DFT results

Compound  System  Functional  Remark  Mo-C distance in the transition state (breaking bond) [Å]  Magnitude of the transition state's imaginary frequency (rigid slab) [cm-1]  Net Bader charge on the adsorbate in the transition state [e]  Zero-point correction to the forward barrier [eV]
reaction MoCp(CO)2(NO)* → Mo(CO)2(NO)* + (Cp)* on Mo(110) precovered with 6.8 O per nm²  supercell area of 1.75 nm²  rev-vdW-DF2  DFT didn't follow the whole path; the saddle is mainly another motion than the bond's breaking  2.35  70  -2.72  -0.15